Relaxed structures from a DFT study of the aqueous cleavage of the Ge-Si bond of Ge(SiH3)3-SiH3 (a cluster model of SiGe) by HF with H3O⁺; 3 further explicit waters, its parts already together

They can include metastable forms and fragments. Learned potentials proposed many of the starting structures.

The reactants' complex (1 F, 1 Ge, 22 H, 4 O and 4 Si atoms, charge +1, singlet), relaxed in B3LYP-D4 in a continuum of water:
32
pbc="F F F"
Si -0.724 -4.359 0.485
Ge 0.192 -2.152 0.341
Si -1.583 -0.583 0.67
Si 1.809 -1.873 2.082
Si 1.285 -1.934 -1.775
F -1.847 4.018 0.428
O -2.203 2.59 -1.658
O 1.598 1.859 -0.065
O -0.199 1.242 -1.982
O 0.142 3.429 1.567
H -1.73 -4.577 -0.588
H -1.388 -4.56 1.8
H 0.35 -5.377 0.337
H -2.495 -0.561 -0.502
H -1.061 0.784 0.903
H -2.367 -0.994 1.866
H 1.177 -2.006 3.42
H 2.418 -0.517 1.983
H 2.894 -2.882 1.963
H 0.295 -1.856 -2.879
H 2.135 -3.135 -1.996
H 2.158 -0.735 -1.816
H -0.936 3.764 0.942
H -2.087 3.152 -0.828
H -1.281 1.978 -1.811
H -2.951 1.987 -1.496
H 1.911 1.064 0.398
H 2.402 2.284 -0.408
H 0.497 1.468 -1.307
H 0.202 1.397 -2.852
H 0.663 4.216 1.796
H 0.722 2.868 0.98

The products' complex (1 F, 1 Ge, 22 H, 4 O and 4 Si atoms, charge +1, singlet), relaxed in B3LYP-D4 in a continuum of water:
32
pbc="F F F"
Si -0.404 2.478 -2.598
Ge -0.366 1.667 -0.336
Si 0.894 2.941 1.268
Si -2.424 0.711 0.466
Si 3.769 0.475 -0.786
F 0.694 0.139 -0.529
O -0.686 -3.121 0.646
O 0.885 -1.423 1.75
O -0.546 -2.059 -1.69
O -3.061 -2.977 1.654
H -1.363 3.608 -2.675
H 0.952 2.935 -2.988
H -0.844 1.374 -3.486
H 1.226 2.066 2.418
H 2.134 3.458 0.643
H 0.042 4.071 1.717
H -2.166 -0.027 1.726
H -3.383 1.816 0.711
H -2.966 -0.214 -0.56
H 3.42 -0.887 -1.258
H 3.372 0.639 0.632
H 5.24 0.656 -0.893
H 3.098 1.496 -1.623
H -0.712 -2.747 -0.31
H -0.055 -2.493 1.159
H -1.619 -3.053 1.055
H -3.279 -3.755 2.192
H 0.986 -0.8 1.001
H -1.399 -1.756 -2.04
H -0.064 -1.241 -1.451
H 1.778 -1.758 1.93
H -3.153 -2.22 2.256
